formula & symmetry & case & functional & remark & result \\
\hline
tetragonal In2O5SeSr3 & P4/mmm & - & LDA & doubtful & harmonic mean of the directional hole effective masses 0.732 m_0 \\
monoclinic CaF5Ga & C2/m & - & CAM-B3LYP & - & computed bandgap 11.61 eV \\
In3PSb2 & P4/mmm & - & HSE & - & average DOS within approximately ±0.2 eV of the Fermi level 0.404 states/eV per atom \\
tetragonal Bi2K2SSc2 & I4/mmm & - & rVV10 & without LO-TO splitting & ω_max(Γ) 389 1/cm \\
rhombohedral AlBiO3 & R3m & - & Hartree-Fock & - & median optical transition energy 15.34 eV \\
monoclinic PSb3Ti & Pm & uniaxial ε_[010] = +3%, ε_⊥ = 0 & r²SCAN & - & average DOS within approximately ±0.2 eV of the Fermi level 0.632 states/eV per atom; σ_uniaxial (tensile > 0) 2.212 GPa \\
cubic Hf3InN & Pm-3m & cell parameters taken from Ti3InN & r²SCAN & - & ⟨d_NN⟩ 2.267 Å; Hf-site bond length averaged over the 2 nearest neighbours 2.094 Å \\
orthorhombic BiF5N2 & Immm & - & rev-vdW-DF2 & - & electron band mass 1.62 m_0 \\
trigonal GeO6PbSe & P312 & - & MACE-MPA-0 (machine-learned potential) & - & lowest zone-center optical phonon frequency (negative if imaginary) 73.17 1/cm \\
rhombohedral As3B4InN2 & R3m & - & optB88-vdW & - & average DOS within approximately ±0.2 eV of the Fermi level 0.128 states/eV per atom \\
orthorhombic Cd3SeTe2 & C222 & - & PET-OMAD-S (machine-learned potential) & - & average volume per atom 28.5 Å^3/atom \\
CaZn & Pm-3m & - & PBEsol+D3(BJ) & - & average volume per atom 22.2 Å^3/atom \\
rhombohedral As2BaO4 & R-3m & - & r2SCAN+D3(BJ) & - & heat of formation -1.61 eV per atom \\
cubic Rh3Ti5 & Im-3m & - & PET-OMat-S (machine-learned potential) & - & G_Hill 46.36 GPa; modulus of elasticity (Hill average) 126.9 GPa; second-order elastic constant C11 219.1 GPa; second-order elastic constant C12 131.8 GPa; second-order elastic constant C44 48.25 GPa; polycrystalline Poisson's ratio ν (Hill average) 0.369 \\
hexagonal Co4NiRu & P-6m2 & - & GGA-PBEsol & - & average DOS within approximately ±0.2 eV of the Fermi level 0.979 states/eV per atom; degree of spin polarisation around E_F -39.97 %; G_Hill 121.9 GPa; modulus of elasticity (Hill average) 314.6 GPa; second-order elastic constant C11 426.5 GPa; second-order elastic constant C12 189.1 GPa \\
InSbSSe2 & P3m1 & - & LDA & - & average volume per atom 23.9 Å^3/atom \\
rhombohedral CLu2 & R-3m & cell parameters taken from Y2C & GGA-PBEsol & - & Θ_D (elastic) 215.5 K \\
tetragonal Co2GeNb2Si & P-4m2 & - & MS-PBEl & - & heat of formation -0.59 eV per atom \\
orthorhombic Ba2HfSSeTe2 & Immm & - & PET-MAD-S 1.6 (machine-learned potential) & - & bulk elastic modulus 46 GPa \\
trigonal Si7Sn9 & P3m1 & ε_biax = +0.75% in the (0001) plane & r²SCAN & - & average DOS within approximately ±0.4 eV of the Fermi level 0.136 states/eV per atom; E_strain 1.178 meV per atom; mean in-plane stress σ_∥ (positive = tensile) 0.874 GPa \\
cubic C3Y4 & I-43d & under 4.5 GPa & HSE & - & computed E_g^dir 0.982 eV \\
epsilon1-Cu3Ge & - & - & vdW-DF & - & average DOS within approximately ±0.4 eV of the Fermi level 0.262 states/eV per atom \\
MgSiB4 & P6/mmm & - & r²SCAN & - & computed bandgap 0.00 eV \\
tetragonal GaPbSiY & P4/mmm & - & GGA-PBEsol & without LO-TO splitting & ω_max(Γ) 289 1/cm \\
ZrAg6Al & P4/mmm & - & MACE-MPA-0 (machine-learned potential) & without LO-TO splitting & ω_max(Γ) 213 1/cm \\
monoclinic Al5RhTi2 & C2/m & - & TM & - & average volume per atom 15.2 Å^3/atom \\
Al13C2 & R-3m & - & GGA-PBEsol & - & heat of formation 0.29 eV per atom \\
tetragonal Ca2MgSe7Si2 & P-421m & - & r²SCAN & - & average volume per atom 27.4 Å^3/atom \\
FePt6In & P4/mmm & - & PET-OMat-S (machine-learned potential) & - & heat of formation -0.29 eV per atom \\
MgCdSe2 & Amm2 & +1% biaxial strain in the (100) plane & HSE & - & computed bandgap 2.32 eV \\
Sc3Ti2N4 & R-3m & on the lattice of Sc3Zr2N4 & GGA-PBEsol & - & average DOS within approximately ±0.2 eV of the Fermi level 0.453 states/eV per atom \\
rhombohedral MoO6W & R3m & -1.5% biaxial strain in (0001), no Poisson relaxation & r2SCAN0 & - & computed bandgap 4.21 eV \\